First-principles data

Ca2PdNi3As4 (space group P-4m2, No. 115), Au_Pd, 1 out of 4 by PBEsol => density of states N(E) averaged over approximately EF ± 0.4 eV 0.519 states/eV per atom